Simulation summary

At the transition-state theory on optB88-vdW//r2SCAN+rVV10 (no better than guessing on published processes) level, the initial uptake of (1-ethyl-1,4-cyclohexadiene)(ethylbenzene)ruthenium with no inhibitor on native molybdenum oxide, modeled as amorphous MoO3 with 4.1 OH groups per nm², compared with amorphous SiO2 with 4.1 OH groups per nm² (10 Pa precursor partial pressure) (remark: r2SCAN+rVV10 missed its lab check on sticking probabilities; first steps on ideal surfaces, not a film's selectivity; one patch of a glass that a learned potential made; the reference surface relaxed to a lower form; the slab has a lower form; this approach missed its lab check on selectivity; uptake on SiO2 is rough; uptake on oxidised Mo may be too high) shows a log10 of the uptake rate on oxidised Mo over that on SiO2 (150 °C) of 0.9.